Computed values

1. CsAlBiH (No. 156): PET-MAD-S 1.6 (machine-learned potential) shear modulus (Hill average) 15.63 GPa, Young's modulus (Hill average) 38.69 GPa, elastic constant C11 59.85 GPa, elastic constant C12 16.07 GPa, elastic constant C13 11.86 GPa, elastic constant C33 32.76 GPa
2. MgCu2SnS4 (No. 121): GGA-PBEsol energy of formation -0.64 eV/atom
3. MgVGe (No. 129), at p = 6 GPa: r²SCAN lattice constant a 3.754 Å, lattice constant c 6.695 Å, density 5.204 g/cm³, mean distance to the nearest neighbour 2.592 Å, shortest distance from V to its first shell of neighbours 2.545 Å, longest distance from V to its first shell of neighbours 2.962 Å
4. RuPSe (No. 14), +2.25% (001) biaxial strain: MN12-SX theoretical band gap 1.05 eV
5. Cs2AlVTe4 (No. 5): r²SCAN (remark: doubtful) hole mass (harmonic mean over directions) 2.079 m_e
6. ZrZnNi4 (No. 216), at p = 2.5 GPa: HSE06 lowest optical phonon at the zone centre (negative if imaginary) 86.72 cm⁻¹
7. AuCd5 (No. 189): PET-OMat-S (machine-learned potential) (remark: doubtful: it relaxed to a cell whose proportions differ from the given one's by over 8%) lowest optical phonon at the zone centre (negative if imaginary) 14.05 cm⁻¹
8. Lu6TeS12 (No. 148): r²SCAN (remark: doubtful) density of states within about 0.4 eV of the Fermi level 0.346 states/eV per atom